First-principles data

r²SCAN predicts that ThAg5 (F-43m) has a total DOS at the Fermi energy calculated with SOC of 0.63 per eV per atom. r2SCAN+U gives CuSe3O9 (Cc) a number of 3d electrons per copper atom in filled states of 9.1, an occupied Cu 3d band centre relative to the VBM of -3.04 eV, a number of 4p electrons per selenium atom in filled states of 1.7, an occupied Se 4p band centre relative to the VBM of -5.07 eV, a number of 2p electrons per oxygen atom in filled states of 4.8 and an occupied O 2p band centre relative to the VBM of -2.55 eV.